Simulation summary

formula  symmetry  system  functional  remark  energy of substitution [eV]
La5P4S  C2/m, #12  substitutional selenium impurity at the phosphorus site (site 1 of 2), 1-in-12 replacement  DFT-PBEsol  -  -1.1
Rb2NaMgF6  Fm-3m, #225  substitutional lithium impurity at the magnesium site, 1-in-4 replacement  SCAN  doubtful: it includes the strain energy of another functional's geometry  6.4
Ru2Si  Pnma, #62  substitutional manganese impurity at the ruthenium site (site 2 of 2), 1-in-16 replacement  PET-OMat-S (machine-learned potential)  -  0.1
Pd2In3  P-3m1, #164  substitutional cadmium impurity at the indium site (6-fold site), 1-in-18 replacement  hybrid DFT (HSE06)  -  0.3
Y2IrNi3  R-3m  Co substituting for Ir, 1 in 4  DFT (r2SCAN)  -  1.6
Pd2Si  P31m  Pt substituting for Pd (4-fold site), 1 in 18  r2SCAN+rVV10  -  -0.2
Ca2TiIr3  P63/mmc, #194  substitutional manganese impurity at the titanium site, 1-in-6 replacement  DFT-PBEsol  -  1.3
Ti3PtSi4  Pm, #6  substitutional tungsten impurity at the titanium site (site 3 of 3), 1-in-12 replacement  optB88-vdW  doubtful: it includes the strain energy of another functional's geometry  1.7
FeBi2HfO6  P21/c, #14  substitutional tin impurity at the bismuth site, 1-in-8 replacement  r2SCAN+rVV10  doubtful: it includes the strain energy of another functional's geometry  -0.5
SnSi6CGe6  Cm, #8  substitutional phosphorus impurity at the germanium site (site 6 of 6), 1-in-18 replacement  DFT (LDA)  doubtful: it includes the strain energy of another functional's geometry  -0.4
Y2PdAu3Al4  P-4m2, #115  substitutional iron impurity at the palladium site, 1-in-4 replacement  SevenNet-l3i5 (machine-learned potential)  -  1.3
NbPtSi  Pnma, #62  substitutional tantalum impurity at the niobium site, 1-in-8 replacement  PET-OMAD-S (machine-learned potential)  -  0.3
In5GaP5As  Cm, #8  substitutional selenium impurity at the phosphorus site (site 5 of 5), 1-in-15 replacement  DFT (r2SCAN)  doubtful  0.1
Rb2HgSnTe4  I-42m, #121  substitutional calcium impurity at the rubidium site, 1-in-8 replacement  SevenNet-l3i5+D3(BJ) (machine-learned potential)  -  -0.7
Ti4CuAl5  P3m1, #156  substitutional zinc impurity at the aluminum site (site 4 of 5), 1-in-20 replacement  BEEF-vdW  -  0.4
HgZn2Se3  Cc  Bi substituting for Hg, 1 in 6  DFT-PBEsol  doubtful  1.3
MnFeCo2Ni4  C2/m  Ti substituting for Mn, 1 in 4  PET-OMat-S (machine-learned potential)  -  -0.9
In5P3S3  Pm  Zn substituting for In (next to 1 P and 3 S), 1 in 15  DFT (LDA)  doubtful: it includes the strain energy of another functional's geometry  0.6
Zn4STe3  Amm2, #38  substitutional antimony impurity at the tellurium site (site 1 of 2), 1-in-12 replacement  r2SCAN+SOC  doubtful: it includes the strain energy of another functional's geometry  1.5
M-type YTaO4  -  substitutional palladium impurity at the tantalum site, 1-in-4 replacement  DFT-PBEsol  -  10.9
Cd3SSe2  Cc, #9  substitutional arsenic impurity at the sulfur site, 1-in-6 replacement  PET-OMat-S (machine-learned potential)  -  1.8
HgZn3Te4  P1, #1  substitutional antimony impurity at the tellurium site (site 4 of 4), 1-in-16 replacement  OFR2  doubtful: it includes the strain energy of another functional's geometry  1.3
Cu2CdSiS4  Pmn21, #31  substitutional antimony impurity at the silicon site, 1-in-4 replacement  hybrid DFT (HSE06)  -  2.9
Mg2ZnS2Se  Cmc21, #36  substitutional gallium impurity at the zinc site, 1-in-8 replacement  BLYP  doubtful: it includes the strain energy of another functional's geometry  1.4